{"compound": "OH-terminated α-cristobalite SiO2(101) with 4.9 OH nm⁻² as single silanols", "system": "reaction O-WF5* + HCOOH → O-WF4(O2CH)* + HF (co-reactant's ligand exchange; following O-H* + WF6 → O-WF5* + HF; the grafted W is bonded to one O of the surface), periodic cell with a 1.63 nm² cross section", "method": "transition-state theory on HSE06-D3(BJ)//r²SCAN+rVV10", "remark": "r2SCAN+rVV10 missed its lab check on barriers; a higher saddle may lie on the way; the products lie above the transition state", "log10(r/s⁻¹) per free site from the gas at 1 Torr and 100 °C": -3.8, "log10(r/s⁻¹) per free site from the gas at 1 Torr and 200 °C": -2.9, "log10(r/s⁻¹) per free site from the gas at 1 Torr and 300 °C": -2.3, "log10(r/s⁻¹) per free site from the gas at 1 Torr and 400 °C": -1.9, "log10(k/s⁻¹) from the adsorbed state at 100 °C": -2.8, "log10(k/s⁻¹) from the adsorbed state at 200 °C": 0.3}
{"compound": "bare GaAs(111)B-(2×2)", "system": "reaction GaCl3(g) → GaCl2* + Cl* (dissociative adsorption) at two atoms of one trimer (bare As and bare As), 1.66 nm² slab cell", "method": "transition-state theory on RPBE//r²SCAN+rVV10", "remark": "r2SCAN+rVV10 missed its lab check on barriers", "log10(rate/s⁻¹) per free site from the gas at 1 Torr, 400 °C": -7.8, "log10(rate/s⁻¹) per free site from the gas at 1 Torr, 550 °C": -6.0, "log10(rate/s⁻¹) per free site from the gas at 1 Torr, 700 °C": -4.7}
{"compound": "otherwise clean GaN(10-10)", "system": "reaction NH3(g) + C2H5* → NH2* + C2H6(g) (exchange with a surface group; the molecule's H atom bonds to the surface group's C atom, and the rest of the molecule stays on the surface) at a surface Ga atom, a neighbouring N bears H, 1.32 nm² cell", "method": "transition-state theory on HSE06-D3(BJ)//r²SCAN+rVV10", "remark": "not checked against measurements", "log10(rate/s⁻¹) per free site from the gas at 1 Torr, 700 °C": 2.1, "log10(rate/s⁻¹) per free site from the gas at 1 Torr, 900 °C": 2.2, "log10(rate/s⁻¹) per free site from the gas at 1 Torr, 1100 °C": 2.3, "log10(k/s⁻¹) from the adsorbed state at 700 °C": 5.1, "log10(k/s⁻¹) from the adsorbed state at 900 °C": 6.5, "log10(k/s⁻¹) from the adsorbed state at 1100 °C": 7.5}
{"compound": "amorphous-phase AlOF", "system": "ligand transfer F* + SOCl2 → Cl* + SOFCl, which hands Cl to a top Al atom (originally bonded to 4 F and 2 O), lateral cell area of 1.39 nm²", "method": "transition-state theory on HSE06-D3(BJ)//r²SCAN+rVV10", "remark": "r2SCAN+rVV10 missed its lab check on barriers; a higher saddle may lie on the way; a lower path may exist; one site of one small amorphous model; the barrier may be largely the molecule's release from another site; the starting site has a lower form", "log10(rate/s⁻¹) per free site, from the gas at 1 Torr and 150 °C": -8.0, "log10(rate/s⁻¹) per free site, from the gas at 1 Torr and 250 °C": -6.5, "log10(rate/s⁻¹) per free site, from the gas at 1 Torr and 350 °C": -5.4, "log10(k/s⁻¹) from the adsorbed state at 150 °C": -6.6, "log10(k/s⁻¹) from the adsorbed state at 250 °C": -2.9, "log10(k/s⁻¹) from the adsorbed state at 350 °C": -0.5}
{"compound": "bare anatase TiO2(001)", "system": "etch step *TiBr2 + HBr(g) → *TiBr2-Br + H (on 1 O), where Br is shared with Ti (HBr splitting its H-Br bond; once the site has reacted with 2 HBr), lateral cell area of 1.28 nm²", "method": "transition-state theory on HSE06-D3(BJ)//r²SCAN+rVV10", "remark": "not checked against measurements; the reference surface relaxed to a lower form; the surface is metastable, as it has a lower form", "log10(rate/s⁻¹) per free site, from the gas at 1 Torr and 25 °C": -8.8, "log10(rate/s⁻¹) per free site, from the gas at 1 Torr and 250 °C": -4.0, "log10(rate/s⁻¹) per free site, from the gas at 1 Torr and 600 °C": -1.3, "log10(k/s⁻¹) from the adsorbed state at 25 °C": -4.1, "log10(k/s⁻¹) from the adsorbed state at 250 °C": 2.7, "log10(k/s⁻¹) from the adsorbed state at 600 °C": 6.3}
{"compound": "Ge(100)-(2×1), with one Br on each dimer atom", "system": "etch step Br2(g) → Br (on a further Ge) + Br (on the site's neighbour Ge and the site's own Ge), with the surface's Ge-Ge (the named bond) parted (the first reaction of Br2 near the Ge-Ge back bond of (*Ge)2(*GeBr)GeBr), 1.28 nm² cell", "method": "transition-state theory on r²SCAN+rVV10", "remark": "this method missed its lab check on barriers; a higher saddle may lie on the way; another bond may react more easily", "log10(r/s⁻¹) for barrier crossing per vacant site from the gas at 1 Torr and 25 °C": -12.4, "log10(r/s⁻¹) for barrier crossing per vacant site from the gas at 1 Torr and 250 °C": -6.2, "log10(r/s⁻¹) for barrier crossing per vacant site from the gas at 1 Torr and 600 °C": -2.8, "log10(k/s⁻¹) for barrier crossing from the adsorbed state at 25 °C": -5.8, "log10(k/s⁻¹) for barrier crossing from the adsorbed state at 250 °C": 1.8, "log10(k/s⁻¹) for barrier crossing from the adsorbed state at 600 °C": 5.9}
{"compound": "amorphous-phase HfOF2", "system": "ligand transfer F* + SiHCl(CH3)2 → Cl* + SiHF(CH3)2, which hands Cl to a top Hf atom (originally bonded to 6 F), lateral cell area of 1.39 nm²", "method": "transition-state theory on RPBE//r²SCAN+rVV10", "remark": "r2SCAN+rVV10 missed its lab check on barriers; a higher saddle may lie on the way; one site of one small amorphous model; the barrier may be largely the molecule's release from another site", "log10(rate/s⁻¹) per free site, from the gas at 1 Torr and 150 °C": -11.5, "log10(rate/s⁻¹) per free site, from the gas at 1 Torr and 250 °C": -9.3, "log10(rate/s⁻¹) per free site, from the gas at 1 Torr and 350 °C": -7.7}
{"compound": "hydrogen-terminated Si(111) surface", "system": "reaction GeH3SiH3(g) + H* → GeH3* + SiH4(g) (exchange with a surface group; the molecule's Ge atom gives one of its own H atoms to the leaving group, and takes the surface's) at a surface Si atom, periodic cell with a 1.15 nm² cross section", "method": "transition-state theory on rev-vdW-DF2//r²SCAN+rVV10", "remark": "not checked against measurements", "log10(r/s⁻¹) per free site from the gas at 1 Torr and 400 °C": -5.8, "log10(r/s⁻¹) per free site from the gas at 1 Torr and 600 °C": -3.7, "log10(r/s⁻¹) per free site from the gas at 1 Torr and 800 °C": -2.4, "log10(r/s⁻¹) per free site from the gas at 1 Torr and 1000 °C": -1.4, "log10(k/s⁻¹) from the adsorbed state at 400 °C": 3.0, "log10(k/s⁻¹) from the adsorbed state at 600 °C": 5.3}
{"compound": "bare In0.5Ga0.5As(110)", "system": "etch step *Ga + *AsH2 + HBr(g) → *Ga-Br + AsH3(g) (HBr turning AsH2 into AsH3, with its Br going to Ga; once the site has reacted with 2 HBr), 1.46 nm² cell", "method": "transition-state theory on rev-vdW-DF2//r²SCAN+rVV10", "remark": "not checked against measurements; a lower path may exist; the alloy is an ordered stand-in", "log10(r/s⁻¹) for barrier crossing per vacant site from the gas at 1 Torr and 250 °C": 4.2, "log10(r/s⁻¹) for barrier crossing per vacant site from the gas at 1 Torr and 600 °C": 3.8, "log (base 10) of the forward rate constant in 1/s at 25 °C, with the barrier measured from the start of the path": 3.4, "log (base 10) of the forward rate constant in 1/s at 250 °C, with the barrier measured from the start of the path": 7.6, "log (base 10) of the forward rate constant in 1/s at 600 °C, with the barrier measured from the start of the path": 9.9}
{"compound": "5-coordinate surface site on α-AlF3(01-12)", "system": "ligand transfer F* + SiCl3(CH3) → Cl* + SiFCl2(CH3), which hands Cl to a top Al atom (originally bonded to 5 F), lateral cell area of 1.92 nm²", "method": "transition-state theory on rev-vdW-DF2//r²SCAN+rVV10", "remark": "r2SCAN+rVV10 missed its lab check on barriers; the products lie above the transition state", "log10(rate/s⁻¹) per free site, from the gas at 1 Torr and 150 °C": 3.5, "log10(rate/s⁻¹) per free site, from the gas at 1 Torr and 250 °C": 2.8, "log10(rate/s⁻¹) per free site, from the gas at 1 Torr and 350 °C": 2.4, "log10(k/s⁻¹) from the adsorbed state at 150 °C": 8.2, "log10(k/s⁻¹) from the adsorbed state at 250 °C": 8.9, "log10(k/s⁻¹) from the adsorbed state at 350 °C": 9.4}
{"compound": "Ge(001)-(2×1) with all other surface sites capped by H", "system": "reaction NH3(g) → NH2* + H* (dissociative adsorption; NH2 goes to the Ge atom and H to the Sn atom) at the two atoms of one dimer (bare Ge and bare Sn), 2.56 nm² slab cell", "method": "transition-state theory on HSE06-D3(BJ)//r²SCAN+rVV10 with a ωB97M-V cluster correction", "remark": "r2SCAN+rVV10 missed its lab check on barriers", "log10(rate/s⁻¹) per free site from the gas at 1 Torr, 300 °C": -2.6, "log10(rate/s⁻¹) per free site from the gas at 1 Torr, 400 °C": -1.8, "log10(rate/s⁻¹) per free site from the gas at 1 Torr, 500 °C": -1.3, "log10(k/s⁻¹) from the adsorbed state at 300 °C": -2.1, "log10(k/s⁻¹) from the adsorbed state at 400 °C": 0.0, "log10(k/s⁻¹) from the adsorbed state at 500 °C": 1.6}
{"compound": "dimerized Si0.5Ge0.5(100)-2×1 with one H adsorbed at each end of every dimer", "system": "reaction Si-H* + AlCl3 → Si-AlCl2* + HCl (ligand exchange on a hydrogen-ended surface), 1.22 nm² slab cell", "method": "transition-state theory on rev-vdW-DF2//r²SCAN+rVV10", "remark": "not checked against measurements; one random arrangement of the alloy; the products lie above the transition state", "log10(rate/s⁻¹) per free site from the gas at 1 Torr, 100 °C": -7.2, "log10(rate/s⁻¹) per free site from the gas at 1 Torr, 200 °C": -5.3, "log10(rate/s⁻¹) per free site from the gas at 1 Torr, 300 °C": -4.0, "log10(rate/s⁻¹) per free site from the gas at 1 Torr, 400 °C": -3.0, "log10(k/s⁻¹) from the adsorbed state at 100 °C": -4.6, "log10(k/s⁻¹) from the adsorbed state at 200 °C": -0.9}
{"compound": "hydroxylated ZrO2(-111) (monoclinic) with 2.3 terminal OH, 2.3 bridging OH and 2.3 H2O per square nanometre", "system": "reaction O-H* + InMe3 → O-InMe2* + CH4 (first ligand exchange), 1.33 nm² slab cell", "method": "transition-state theory on RPBE//r²SCAN+rVV10", "remark": "r2SCAN+rVV10 missed its lab check on barriers", "log10(rate/s⁻¹) per free site from the gas at 1 Torr, 100 °C": -11.3, "log10(rate/s⁻¹) per free site from the gas at 1 Torr, 200 °C": -9.1, "log10(rate/s⁻¹) per free site from the gas at 1 Torr, 300 °C": -7.6, "log10(rate/s⁻¹) per free site from the gas at 1 Torr, 400 °C": -6.5}
{"compound": "CaF2 (111)", "system": "ligand transfer F* + Hacac → acac* + HF, which hands acac to a top Ca atom (originally bonded to 7 F), lateral cell area of 1.52 nm²", "method": "transition-state theory on RPBE//r²SCAN+rVV10", "remark": "r2SCAN+rVV10 missed its lab check on barriers; a lower path may exist; the products lie above the transition state", "log10(rate/s⁻¹) per free site, from the gas at 1 Torr and 150 °C": -12.1, "log10(rate/s⁻¹) per free site, from the gas at 1 Torr and 250 °C": -9.8, "log10(rate/s⁻¹) per free site, from the gas at 1 Torr and 350 °C": -8.3}
{"compound": "a-InGaZnO4 (6.9 OH/nm²)", "system": "reaction O-H* + SiHCl3 → O-SiHCl2* + HCl (first ligand exchange), periodic cell with a 1.16 nm² cross section", "method": "transition-state theory on rev-vdW-DF2//r²SCAN+rVV10", "remark": "r2SCAN+rVV10 missed its lab check on barriers; a higher saddle may lie on the way; one patch of a glass that a learned potential made", "log10(r/s⁻¹) per free site from the gas at 1 Torr and 200 °C": 3.0, "log10(r/s⁻¹) per free site from the gas at 1 Torr and 300 °C": 2.7, "log10(r/s⁻¹) per free site from the gas at 1 Torr and 400 °C": 2.4}
{"compound": "(100)-oriented NiO with a clean surface", "system": "ligand transfer O* + SF4 → O-SF3* + F*, which hands F to a top Ni atom (originally bonded to 5 O), lateral cell area of 1.38 nm²", "method": "transition-state theory on HSE06-D3(BJ)//r²SCAN+rVV10", "remark": "not checked against measurements; a lower path may exist", "log10(rate/s⁻¹) per free site, from the gas at 1 Torr and 150 °C": 2.6, "log10(rate/s⁻¹) per free site, from the gas at 1 Torr and 250 °C": 2.3, "log10(rate/s⁻¹) per free site, from the gas at 1 Torr and 350 °C": 2.0, "log10(k/s⁻¹) from the adsorbed state at 150 °C": 5.4, "log10(k/s⁻¹) from the adsorbed state at 250 °C": 6.8, "log10(k/s⁻¹) from the adsorbed state at 350 °C": 7.8}
{"compound": "clean (110) surface of GaSb", "system": "reaction Ga(CH3)3(g) → Ga(CH3)2* + CH3* (dissociative adsorption; Ga(CH3)2 goes to the Sb atom and CH3 to the Ga atom) at two bonded surface atoms (bare Ga and bare Sb), 1.58 nm² slab cell", "method": "transition-state theory on RPBE//r²SCAN+rVV10", "remark": "r2SCAN+rVV10 missed its lab check on barriers", "log10(rate/s⁻¹) per free site from the gas at 1 Torr, 400 °C": -5.2, "log10(rate/s⁻¹) per free site from the gas at 1 Torr, 550 °C": -4.3, "log10(rate/s⁻¹) per free site from the gas at 1 Torr, 700 °C": -3.7}
{"compound": "pristine GaP(110)", "system": "reaction NH3(g) → NH2* + H* (dissociative adsorption; NH2 goes to the Ga atom and H to the P atom) at two bonded surface atoms (bare Ga and bare P), periodic cell with a 1.25 nm² cross section", "method": "transition-state theory on rev-vdW-DF2//r²SCAN+rVV10", "remark": "r2SCAN+rVV10 missed its lab check on barriers", "log10(r/s⁻¹) per free site from the gas at 1 Torr and 400 °C": -1.6, "log10(r/s⁻¹) per free site from the gas at 1 Torr and 550 °C": -0.8, "log10(r/s⁻¹) per free site from the gas at 1 Torr and 700 °C": -0.2, "log10(k/s⁻¹) from the adsorbed state at 400 °C": 0.0, "log10(k/s⁻¹) from the adsorbed state at 550 °C": 2.3, "log10(k/s⁻¹) from the adsorbed state at 700 °C": 4.0}
{"compound": "clean InP(111)A-(2×2) surface", "system": "reaction AsH3(g) → AsH2* + H* (dissociative adsorption; AsH2 goes to the In atom and H to the P atom) at two bonded surface atoms (bare In and bare P), 1.80 nm² slab cell", "method": "transition-state theory on r²SCAN+rVV10", "remark": "this method missed its lab check on barriers", "log10(rate/s⁻¹) per free site from the gas at 1 Torr, 400 °C": -0.9, "log10(rate/s⁻¹) per free site from the gas at 1 Torr, 550 °C": -0.2, "log10(rate/s⁻¹) per free site from the gas at 1 Torr, 700 °C": 0.3, "log10(k/s⁻¹) from the adsorbed state at 400 °C": 6.3, "log10(k/s⁻¹) from the adsorbed state at 550 °C": 7.4, "log10(k/s⁻¹) from the adsorbed state at 700 °C": 8.2}
{"compound": "(001)-oriented tetragonal SrTiO3 with a clean TiO2-terminated surface", "system": "etch step CCl4(g) → CCl3 (on 2 Ti) + Cl (on 1 Ti), where the CCl3 is held only through its Cl, with no bond from its C to the surface (CCl4 breaking its C-Cl bond), lateral cell area of 1.21 nm²", "method": "transition-state theory on rev-vdW-DF2//r²SCAN+rVV10", "remark": "not checked against measurements; a spin crossing wasn't calculated; the saddle may be that of another motion", "log10(rate/s⁻¹) per free site, from the gas at 1 Torr and 25 °C": -5.6, "log10(rate/s⁻¹) per free site, from the gas at 1 Torr and 250 °C": -1.9, "log10(rate/s⁻¹) per free site, from the gas at 1 Torr and 600 °C": 0.2, "log10(k/s⁻¹) from the adsorbed state at 25 °C": -2.8, "log10(k/s⁻¹) from the adsorbed state at 250 °C": 4.4, "log10(k/s⁻¹) from the adsorbed state at 600 °C": 8.2}
{"compound": "amorphous Si2N2O with NH2, OH and NH surface densities of 1.7, 3.4 and 3.4 nm⁻², respectively", "system": "etch step (*NH)2(*O)SiF + HCl(g) → (*NH)(*O)SiClF + *NH2 (HCl breaking the Si-N back bond), reactant geometry at the Si center: r(Si-F) = 1.59 Å, r(Si-O) = 1.64 Å, r(Si-N) = 1.69, 1.71 Å, the 1.71 Å bond dissociates, in-plane cell area 1.18 nm²", "method": "transition-state theory on HSE06-D3(BJ)//r²SCAN+rVV10", "remark": "r2SCAN+rVV10 missed its lab check on barriers; a higher saddle may lie on the way; its edge-sharing tetrahedra may be unusually reactive; one patch of a glass that a learned potential made; one site of one small amorphous model; the saddle covers only a later part of the step; the surface is metastable, as it has a lower form", "log10(r/s⁻¹) for barrier crossing per vacant site from the gas at 1 Torr and 250 °C": -0.8, "log10(r/s⁻¹) for barrier crossing per vacant site from the gas at 1 Torr and 600 °C": 0.2}
{"compound": "β-Si3N4(0001) with 6.0 F and 6.0 NH per nm²", "system": "etch step (*N)2(*NH)SiF + COF2(g) → (*N)2SiF2 + *NH(COF) (COF2 breaking the Si-N back bond (to *NH)), 1.50 nm² cell", "method": "transition-state theory on HSE06-D3(BJ)//r²SCAN+rVV10", "remark": "r2SCAN+rVV10 missed its lab check on barriers", "log10(r/s⁻¹) for barrier crossing per vacant site from the gas at 1 Torr and 25 °C": -43.5, "log10(r/s⁻¹) for barrier crossing per vacant site from the gas at 1 Torr and 250 °C": -24.9, "log10(r/s⁻¹) for barrier crossing per vacant site from the gas at 1 Torr and 600 °C": -14.9, "log10(k/s⁻¹) for barrier crossing from the adsorbed state at 25 °C": -37.1, "log10(k/s⁻¹) for barrier crossing from the adsorbed state at 250 °C": -16.8, "log10(k/s⁻¹) for barrier crossing from the adsorbed state at 600 °C": -6.1}
{"compound": "clean Cu(110) slab", "system": "etch step CHF3(g) → CHF2 (on 2 Cu) + F (on 2 Cu) (CHF3 breaking its C-F bond), lateral cell area of 1.08 nm²", "method": "transition-state theory on rev-vdW-DF2//r²SCAN+rVV10", "remark": "not checked against measurements", "log10(rate/s⁻¹) per free site, from the gas at 1 Torr and 25 °C": -17.7, "log10(rate/s⁻¹) per free site, from the gas at 1 Torr and 250 °C": -8.6, "log10(rate/s⁻¹) per free site, from the gas at 1 Torr and 600 °C": -3.4, "log10(k/s⁻¹) from the adsorbed state at 25 °C": -9.1}
{"compound": "H-covered diamond(110)", "system": "reaction H(g) + H* → H2(g) (abstraction by a radical) at a surface C atom, 1.07 nm² cell", "method": "transition-state theory on RPBE//r²SCAN+rVV10", "remark": "r2SCAN+rVV10 missed its lab check on barriers", "log10(rate/s⁻¹) per free site from the gas at 1 Torr, 700 °C": 5.3, "log10(rate/s⁻¹) per free site from the gas at 1 Torr, 900 °C": 5.3, "log10(rate/s⁻¹) per free site from the gas at 1 Torr, 1100 °C": 5.3}